| crystal | symmetry | system | theory | remark | formation energy [eV] |
|---|---|---|---|---|---|
| Si2C | Imm2 | neutral Si vacancy (next to 2 C), 30-atom cell, Si-rich | MACE-MPA-0 (machine-learned potential) | - | 0.83 |
| monoclinic SnSi$_5$C$_6$ | Cm | neutral missing carbon atom (v$_{C}$) (site 5 of 6), 24-atom simulation cell, with respect to the elemental phases | PW91 | doubtful: it includes the strain energy of another functional's geometry | 4.17 |
| monoclinic In$_4$Al$_3$P$_5$As$_2$ | Cm | neutral missing arsenic atom (v$_{As}$) (next to 3 Al and 1 In), 42-atom simulation cell, with respect to the elemental phases | MACE-MPA-0 (machine-learned potential) | - | 3.14 |
| orthorhombic Ti$_2$SeS | Imm2 | neutral missing sulfur atom (v$_{S}$), 32-atom simulation cell, with respect to the elemental phases | MACE-MPA-0 (machine-learned potential) | - | 3.88 |
| rhombohedral Sc$_2$CO | R$\bar{3}$m | neutral missing oxygen atom (v$_{O}$), 28-atom simulation cell, with respect to the elemental phases | r²SCAN | - | 6.92 |
| tetragonal HfZrO$_4$ | I4$_1$/a | neutral zirconium interstitial (Zr$_{i}$), 24-atom simulation cell, with respect to the elemental phases | GGA-PBEsol | - | 2.92 |
| AlGa₂InO₆ | Cm, No. 8 | neutral vacancy on the Ga sublattice (V_Ga) (site 2 of 2), 30-atom cell, from the pure elements | DFT-LDA | doubtful: it includes the strain energy of another functional's geometry | 9.43 |
| WMoS2Se2 | P1 | neutral S-on-Se antisite (site 4 of 4), 24-atom cell, from the pure elements | MACE-MPA-0+D3(BJ) (machine-learned potential) | - | -0.49 |